Simulation summary

Formula; Space group; Case; Method; Remark; Substitution energy [eV]
SnGeTiSiO₈; Imm2; P dopant on an O site (PO) (next to 1 Ge, 1 Si and 1 Ti), 1 in 24; RPBE; doubtful: it includes the strain energy of another functional's geometry; 5.22
ordered Ga₀.₆Al₀.₄As; Cm; Si dopant on an As site (SiAs) (site 4 of 5), 1 in 15; DFT (LDA); doubtful: it includes the strain energy of another functional's geometry; 1.44
Ba₃Sc₂S₆; Fmmm; La dopant on a Ba site (LaBa) (13-fold site), 1 in 9; DFT-PBEsol; -; 0.33
Zr3Cu4Si2; P31m; In substituting for Si, 1 in 6; DFT-PBE; -; 2.00